[HSE06 hybrid DFT] BiCuSF2 (100) [Cmcm], 3.8 Å film: theoretical E_gap = 3.75 eV
[HSE06 hybrid DFT] SnBe2SiSb4 [I-4]: cell volume per atom = 26.1 A^3/atom
[DFT (PBEsol)] AgAuRhY [Pmmm], neutral vacancy on the Rh sublattice, 32-atom cell, from the pure elements: formation energy = 1.62 eV
[r2SCAN meta-GGA] AlFeGe [I4mm], neutral Al-on-Ge antisite defect, 27-atom cell: net spin magnetisation per cell = 8 μB, largest local spin magnetic moment μ_spin = 1.234 μB